TaPt8 in I4/mmm
functional: r²SCAN
net magnetic moment: 0.0 μB/atom

MnGa in I4_1/amd
functional: GGA-PBEsol
formation energy: 0.0 eV/atom

Hf2Mo2C3 in C2/m
functional: r²SCAN
shear modulus: 131 GPa
Young's modulus: 328 GPa

Y2WO6 in P2_12_12_1
functional: HSE
calculated band gap: 4.8 eV

Nb3Al2 in P4/mbm, (201)-oriented surface
functional: r²SCAN
work function: 4.5 eV

FeCo3Ni3 in R3m, (0001)-oriented surface
functional: r²SCAN
surface energy: 2.0 J/m2

MnFe2B4 in Immm
functional: r²SCAN
largest atomic moment: 2.41 μB
magnetisation: 0.00 T
size of the spin polarisation at Fermi level: 0.00 %
lead of parallel spins over the best other order: -34 meV per magnetic atom

CoPt3O6 in Cmmm
functional: r²SCAN
calculated band gap: 0.5 eV

BaAl4S7 in Pmn2_1
functional: HSE
calculated band gap: 4.2 eV

MnSiO3 in C2/c
functional: HSE
calculated least direct gap: 4.21 eV
density: 3.70 g/cm³
energy above competing phases: 6 meV/atom
observed: MnSiO3 (rhodonite, P-1): density = 3.67 g/cm³ (single crystal, natural mineral, may contain Ca)

MnAl5 in R-3c
functional: r2SCAN with spin-orbit coupling, self-consistent
self-consistent anisotropy constant K in r2SCAN: 0.12 MJ/m³
self-consistent anisotropy energy per magnetic atom in r2SCAN: 0.0692 meV

Li3ScCl6 in C2
functional: r²SCAN
density: 2.22 g/cm³
energy above competing phases: 1 meV/atom
cohesive energy: 3.87 eV/atom

PtC8S4F12 in P2_1/c, (100)-oriented surface
functional: r2SCAN+D4
surface energy: 0.1 J/m2

ordered Ga1.5Al0.5O3 in R-3
functional: r²SCAN
bulk modulus: 240 GPa

PtVO4 in I4_1md
functional: r²SCAN
net magnetic moment: 0.0 μB/atom

CoNi5 in P4/mmm
functional: r²SCAN
shear modulus: 107 GPa
Young's modulus: 276 GPa

Hf6Fe5Cu in Immm, (011)-oriented surface
functional: r²SCAN
work function: 3.7 eV

K5Sc3F14 in P4/mnc, (111)-oriented surface
functional: r²SCAN
surface energy: 0.5 J/m2

Al2SiTe in I-42d
functional: G0W0 from r2SCAN
calculated excess of the least direct gap over the band gap by G0W0, before the exciton: 0.00 eV

CaMoO3 in Pnma
functional: the RPA on the spins' coupling (on r2SCAN+U's orbitals)
lead of parallel spins by the RPA: -136 meV per magnetic atom
coupling across one anion by the RPA: -22.7 meV

wolframite-type MgWO4
functional: G0W0 with the Bethe-Salpeter equation (from r2SCAN)
calculated optical gap by G0W0 and the Bethe-Salpeter equation: 4.33 eV
energy of the lowest direct exciton by G0W0 and the Bethe-Salpeter equation: 4.36 eV
calculated binding energy of the exciton that the optical gap counts: 1.08 eV
observed: band gap = 4.06 eV (wolframite, direct, optical absorption)

Rb2LiNbS4 in Fddd
functional: GW (G0W0 from HSE06)
calculated band gap: 4.4 eV

κ-carbide Co3AlC
functional: r²SCAN
shear modulus: 123 GPa
Young's modulus: 311 GPa

In3Te2 in R-3m
functional: r2SCAN+rVV10
bulk modulus: 36 GPa

Y2O2(O2) in C2/m
functional: an optimally tuned hybrid with spin-orbit coupling
calculated band gap: 7.0 eV

Bi6Fe2Ti3O18 in Cm
functional: r2SCAN+U
formation energy: -2.0 eV/atom

MgFeGe2O6 in C2/c
functional: r2SCAN+U
density: 4.79 g/cm³
energy above competing phases: 9 meV/atom

Ca3In(BO3)3 in R-3
functional: the RPA on the volume (on r2SCAN's orbitals)
volume by the RPA: 11.53 Å³ per atom

BaCuB2O5 in C2
functional: r2SCAN+U
shear modulus: 26 GPa
Young's modulus: 70 GPa

Cu6I5Br in Cm, (13-3)-oriented surface
functional: r2SCAN+rVV10
surface energy: 0.2 J/m2

CaAl9ZrO15(BO3) in P63/m
functional: diffusion Monte Carlo on cohesion (with LDA's fixed nodes)
cohesive energy by diffusion Monte Carlo: 6.57 eV per atom

Ti5Rh in Cmcm
functional: r²SCAN
density: 5.65 g/cm³
energy above competing phases: 101 meV/atom
cohesive energy: 5.04 eV/atom
states at Fermi level: 1.24 per eV per atom